| Crystal | Symmetry | System | expt. | Functional | Result |
|---|---|---|---|---|---|
| TiMo | Cmmm | - | - | r²SCAN | formation enthalpy -0.09 eV/atom |
| CeMg8Ni | Immm | - | - | r²SCAN | magnetic moment 0.10 μB per atom |
| Cu2F7NaSr | C2/c | - | - | r²SCAN | formation enthalpy -2.68 eV/atom |
| BaOsO3 | Pm-3m | - | - | r²SCAN | maximum local magnetic moment 0.88 μ_B; magnitude of the spin polarisation P at the Fermi energy 28 % |
| HPO3 | P21 | - | HPO3 (phase not stated): density = 2.17 g/cm³ | r²SCAN+D4 | density 2.45 g/cm³ |
| FeOCl-type INTi | - | - | - | r²SCAN+D4 | computed band gap Eg 0.08 eV |
| AsNaO6Ru | C2 | - | - | r²SCAN | formation enthalpy -1.24 eV/atom |
| AlF7NiRb | P4mm | - | - | r²SCAN | maximum local magnetic moment 0.98 μ_B; μ0M 0.09 T; magnitude of the spin polarisation P at the Fermi energy 100 %; energy change from FM to the most stable non-FM ordering -0.1 meV per magnetic atom |
| SbSeU | P4/nmm | - | - | r²SCAN | density 9.22 g/cm³; decomposition energy (negative if stable) -95 meV atom⁻¹; cohesive energy Ec 4.73 eV/atom; density of states at the Fermi energy 0.60 per eV per atom |
| AgNO2 | Imm2 | - | density = 4453 kg/m³ (298 K) | r²SCAN+rVV10 | density 4.99 g/cm³; decomposition energy (negative if stable) 103 meV atom⁻¹; cohesive energy Ec 3.60 eV/atom |
| AsCsS2 | P21/c | - | - | r²SCAN | density 3.14 g/cm³; decomposition energy (negative if stable) 46 meV atom⁻¹; cohesive energy Ec 3.12 eV/atom |
| Rb2KYF6 | Fm-3m | - | - | GGA-PBE | formation enthalpy -3.30 eV/atom |
| B2F7Li | P21 | - | - | GGA-PBE | formation enthalpy -2.89 eV/atom |
| Ba2Co4La2O11 | Pmmm | - | - | r²SCAN | density 6.65 g/cm³; decomposition energy (negative if stable) 22 meV atom⁻¹; cohesive energy Ec 5.57 eV/atom |
| C5EuTa2W2 | R-3m | - | - | r²SCAN | K0 278 GPa |
| tetragonal SiS2 | I-42d | - | SiS2 (Ibam): density = 2020 kg/m³ (298 K) | HSE06+D3 | computed direct band gap 3.94 eV; density 2.45 g/cm³; decomposition energy (negative if stable) 8 meV atom⁻¹ |
| CrFe3O6 | R-3 | - | - | HSE | magnetic moment 0.20 μB per atom |
| L12 Fe3Ge | - | double counting: fixed, kelvin: 600 | - | PBEsol+DMFT at 600 K with a fixed double counting, paramagnetic | PM-state E_gap (DMFT) 0.0 eV; DMFT mass enhancement 4.5; γ per formula unit (DMFT) 134.5 mJ/(mol K²); largest long-time local moment (z component, paramagnetic DMFT) 1.7 μ_B; maximum instantaneous local moment along a single axis (DMFT) 2.30 μ_B |
| RbBr | P63/mmc | - | RbBr (rocksalt, Fm-3m): band gap = 7.4 eV | HSE | computed direct band gap 5.47 eV |
| O3Pb2Rb2 | R32 | - | - | r²SCAN+rVV10 | volume per atom 23.8 Å3/atom |
| Gd5In4Pt2 | Pbam | - | - | r²SCAN | density 9.93 g/cm³; cohesive energy Ec 4.63 eV/atom; density of states at the Fermi energy 0.51 per eV per atom |
| NaCu3O4 | Pm-3n | compare: mixture | - | RPBE | V0 (RPBE) 10.69 Å3/atom; formation energy computed using the RPBE functional -0.616 eV/atom; largest magnetic moment on any atom in GGA-RPBE 0.00 μ_B |
| NiTa4 | I4/m | - | - | GGA-PBE | density 15.33 g/cm³; decomposition energy (negative if stable) 139 meV atom⁻¹; cohesive energy Ec 7.47 eV/atom; density of states at the Fermi energy 1.13 per eV per atom |
| CuScSe2 | P3m1 | - | CuScSe2 (trigonal, P-3): density = 5.39 g/cm³ (X-ray) | GGA-PBE | density 5.19 g/cm³; decomposition energy (negative if stable) 16 meV atom⁻¹; cohesive energy Ec 4.32 eV/atom |